r2SCAN molecular dynamics run on aluminum(III) oxide, primary knock-on oxygen atom, corundum-type, 190-atom simulation cell at 0 K, primary knock-on atom bonded to 4 Al, launched ~3° off [-1010] and 48° off the vector to a bonded neighbour, aimed to miss the O atom 2.5 Å ahead by 0.1 Å (remark: this method missed its lab check in oxides; the damage healed quickly in one run near room temperature; from the kinematics of one head-on collision with a free atom) finished: minimum xenon ion kinetic energy to reach the recoil threshold for any stable defect = 55.8 eV, minimum incident electron energy to transfer the threshold displacement energy (any surviving defect) = 139 keV
r2SCAN molecular dynamics run on SiGe (F-43m, No. 216), primary knock-on silicon atom, PKA bonded to 4 Ge, 144-atom supercell, 0 K, recoil along [1 1 0.17], 28° from the direction to a bonded neighbor, impact parameter 0.5 Å relative to the Si atom 3.9 Å ahead (remark: not checked against measurements; may depend on the cell's size, as an interstitial ended nearer an image of its vacancy; from the kinematics of one head-on collision with a free atom) finished: minimum xenon ion kinetic energy to reach the recoil threshold for any stable defect = 37.2 eV, minimum incident electron energy to transfer the threshold displacement energy (any surviving defect) = 226 keV
r2SCAN molecular dynamics run on elemental silicon (Fd-3m, No. 227), primary knock-on silicon atom, PKA coordinated by 4 Si, 144-atom supercell, 0 K, recoil direction [-0.17 -0.23 1], 39° from the direction to a bonded neighbor, impact parameter 1.5 Å with the Si atom 1.8 Å ahead (remark: not checked against measurements; may be too low, as the damage wasn't relaxed; from the kinematics of one head-on collision with a free atom) finished: minimum xenon ion kinetic energy to reach the recoil threshold for any stable defect = 33.9 eV, minimum incident electron energy to transfer the threshold displacement energy (any surviving defect) = 209 keV
r2SCAN molecular dynamics run on trisilicon tetranitride, primary knock-on nitrogen atom, β-Si3N4 structure, on a threefold axis, bonded to 3 Si, 182-atom cell at 0 K, kicked along [-0.81 1 -0.19 -0.42], 18° from pointing at a bonded neighbour, on a line that passes 0.6 Å from the Si atom 1.6 Å ahead (remark: not checked against measurements; from the kinematics of one head-on collision with a free atom) finished: minimum xenon ion kinetic energy to reach the recoil threshold for any stable defect = 89.3 eV, minimum incident electron energy to transfer the threshold displacement energy (any surviving defect) = 170 keV